[DFT (r2SCAN)] pyrite-type SnO2 (Pa-3), (312) surface: surface energy = 1.58 J/m²
[DFT (r2SCAN)] AlGeO2 (R-3m), (0001) surface: surface energy = 0.64 J/m²